DFT results

RPBE+D3 gives the indium aluminum arsenide In5AlAs6 in P3m1, no. 156 (remark: doubtful: it includes the strain energy of another functional's geometry) a ΔE_f of -0.28 eV atom⁻¹.